Calculated properties

Q: What does GGA-PBE give for Sc2InN3 [C2/m] (C2/m atomic arrangement with 50% mixed pairs)?
A: The crystallographic density Dx is 5.666 g/cm^3, the mean NN distance is 2.257 angstrom, the unit-cell edge length a is 16.79 angstrom, the cell parameter along the b axis is 3.245 angstrom, the lattice constant c is 5.621 angstrom and the interaxial angle β in the conventional cell is 109.2 °.

Q: What does GGA-PBE give for CsSrBrCl2 [P4/mmm]?
A: The crystallographic density Dx is 3.123 g/cm^3, the mean NN distance is 3.125 angstrom, the unit-cell edge length a is 5.706 angstrom, the lattice constant c is 6.064 angstrom and the average Sr-site bond length (6 nearest neighbors) is 2.913 angstrom.

Q: What does r²SCAN give for PtPb3P2 [P1]?
A: The crystallographic density Dx is 9.499 g/cm^3, the mean NN distance is 2.538 angstrom, the unit-cell edge length a is 5.715 angstrom, the cell parameter along the b axis is 6.298 angstrom, the lattice constant c is 9.178 angstrom and the average Pb-site bond length (4 nearest neighbors) is 2.820 angstrom.

Q: What does GGA-PBE give for SnTi3C2Ge2 [P3m1]?
A: The crystallographic density Dx is 5.083 g/cm^3, the mean NN distance is 2.231 angstrom, the unit-cell edge length a is 3.312 angstrom, the lattice constant c is 14.84 angstrom and the avg. 1NN shell distance (Ti site) is 2.448 angstrom.

Task: estimate the GGA-PBEsol result for Sr2CaWO6 [Fm-3m].
Answer: crystallographic density Dx 5.861 g/cm^3, mean NN distance 2.146 angstrom, unit-cell edge length a 8.248 angstrom and shortest W nearest-neighbor distance 1.916 angstrom

Task: estimate the PBE+D3(BJ) result for TiHf2S4Se2 [P-3m1].
Answer: crystallographic density Dx 5.978 g/cm^3, mean NN distance 2.531 angstrom, unit-cell edge length a 3.573 angstrom and average Hf-site bond length (6 nearest neighbors) 2.588 angstrom

Task: estimate the GGA-PBEsol result for FeTeO4 [Cmmm] (remark: not the ground state).
Answer: crystallographic density Dx 5.979 g/cm^3, mean NN distance 1.996 angstrom, unit-cell edge length a 6.496 angstrom, cell parameter along the b axis 6.683 angstrom, lattice constant c 3.166 angstrom and average Te-site bond length (2 nearest neighbors) 1.971 angstrom

Q: What does r²SCAN give for InAgSi2O6 [I-42m]?
A: The crystallographic density Dx is 6.787 g/cm^3, the mean NN distance is 1.913 angstrom, the unit-cell edge length a is 5.028 angstrom, the lattice constant c is 7.256 angstrom and the average Si-site bond length (6 nearest neighbors) is 1.819 angstrom.

Task: estimate the PBE+D3(BJ) result for Re2SSe3 [P-3m1].
Answer: crystallographic density Dx 9.715 g/cm^3, mean NN distance 2.484 angstrom, unit-cell edge length a 3.154 angstrom, lattice constant c 25.45 angstrom and average Re-site bond length (6 nearest neighbors) 2.503 angstrom

Task: estimate the GGA-PBE result for MoWCO [P3m1].
Answer: crystallographic density Dx 10.38 g/cm^3, mean NN distance 2.018 angstrom, unit-cell edge length a 2.979 angstrom, lattice constant c 6.408 angstrom and average Mo-site bond length (4 nearest neighbors) 2.084 angstrom

Q: What does GGA-PBE give for SrCoSO [Cmcm] (remark: not the ground state)?
A: The crystallographic density Dx is 4.669 g/cm^3, the mean NN distance is 2.217 angstrom, the unit-cell edge length a is 3.824 angstrom, the cell parameter along the b axis is 12.32 angstrom, the lattice constant c is 5.874 angstrom and the average Sr-site bond length (10 nearest neighbors) is 2.987 angstrom.

Q: What does GGA-PBE give for HZO [I-4m2]?
A: The crystallographic density Dx is 6.428 g/cm^3, the mean NN distance is 2.075 angstrom, the unit-cell edge length a is 4.018 angstrom, the lattice constant c is 10.68 angstrom and the average Zr-site bond length (6 nearest neighbors) is 2.110 angstrom.

Q: What does PBE+D3(BJ) give for V2Hf2S7Se [P3m1]?
A: The crystallographic density Dx is 5.454 g/cm^3, the mean NN distance is 2.461 angstrom, the unit-cell edge length a is 3.454 angstrom, the lattice constant c is 22.47 angstrom and the average Hf-site bond length (6 nearest neighbors) is 2.510 angstrom.

Task: estimate the GGA-PBE result for PdCoSi4 [R-3m].
Answer: crystallographic density Dx 5.301 g/cm^3, mean NN distance 2.344 angstrom, unit-cell edge length a 3.904 angstrom, lattice constant c 19.77 angstrom and average Pd-site bond length (8 nearest neighbors) 2.495 angstrom

Q: What does GGA-PBE give for MgCaZn2O4 [P-42m]?
A: The crystallographic density Dx is 3.981 g/cm^3, the mean NN distance is 2.037 angstrom, the unit-cell edge length a is 4.838 angstrom, the lattice constant c is 4.618 angstrom and the average Ca-site bond length (4 nearest neighbors) is 2.206 angstrom.

Q: What does GGA-PBE give for zirconium silicate [P63mc]?
A: The crystallographic density Dx is 2.135 g/cm^3, the mean NN distance is 1.689 angstrom, the unit-cell edge length a is 5.869 angstrom, the lattice constant c is 9.560 angstrom and the average Zr-site bond length (4 nearest neighbors) is 1.956 angstrom.
Measurements on ZrSiO4 (α, I41/amd) find a density of 4.7 g/cm³.

Task: estimate the rVV10 result for MgO [Fm-3m].
Answer: crystallographic density Dx 3.481 g/cm^3, mean NN distance 2.126 angstrom, unit-cell edge length a 4.252 angstrom and average Mg-site bond length (4 nearest neighbors) 2.126 angstrom
In the lab, MgO (Fm-3m) shows a density of 3.6 g/cm³ (periclase, 298 K) and a = 4.2 Å (periclase, fully sintered).

Q: What does GGA-PBE give for Hg2SeTe [P3m1]?
A: The crystallographic density Dx is 7.440 g/cm^3, the mean NN distance is 2.759 angstrom, the unit-cell edge length a is 4.572 angstrom, the lattice constant c is 7.493 angstrom and the average Hg-site bond length (4 nearest neighbors) is 2.805 angstrom.

Q: What does rev-vdW-DF2 give for MgCu2O3 [P4mm] (at 12 gigapascals)?
A: The crystallographic density Dx is 5.877 g/cm^3, the mean NN distance is 1.955 angstrom, the min. Mg–1NN distance is 2.196 angstrom, the longest Mg–neighbour distance in the first coordination sphere is 2.203 angstrom and the change in cell volume is -24.52 %.

Task: estimate the GGA-PBE result for HfSiN2 [P-6m2].
Answer: crystallographic density Dx 9.603 g/cm^3, mean NN distance 2.114 angstrom, unit-cell edge length a 2.875 angstrom, lattice constant c 5.668 angstrom and average Si-site bond length (6 nearest neighbors) 2.037 angstrom

Q: What does GGA-PBEsol give for TiGe [P4/nmm]?
A: The crystallographic density Dx is 6.283 g/cm^3, the mean NN distance is 2.562 angstrom, the unit-cell edge length a is 3.487 angstrom, the lattice constant c is 5.238 angstrom and the average Ge-site bond length (9 nearest neighbors) is 2.758 angstrom.
In experiments on TiGe (orthorhombic, Pmm2), the density is 5.86 g/cm³.

Q: What does GGA-PBEsol give for HfZr2SiO8 [P2/m]?
A: The crystallographic density Dx is 6.264 g/cm^3, the mean NN distance is 1.953 angstrom, the unit-cell edge length a is 4.667 angstrom, the cell parameter along the b axis is 3.127 angstrom, the lattice constant c is 9.395 angstrom and the interaxial angle β in the conventional cell is 91.50 °.

Q: What does GGA-PBE give for AlCNi3 [Pm-3m]?
A: The crystallographic density Dx is 6.656 g/cm^3, the mean NN distance is 2.042 angstrom, the unit-cell edge length a is 3.772 angstrom and the average Al-site bond length (12 nearest neighbors) is 2.667 angstrom.

Q: What does GGA-PBEsol give for CaZrPd6B [P4mm]?
A: The crystallographic density Dx is 9.337 g/cm^3, the mean NN distance is 2.468 angstrom, the unit-cell edge length a is 3.990 angstrom, the lattice constant c is 8.722 angstrom and the avg. 1NN shell distance (Pd site) is 2.748 angstrom.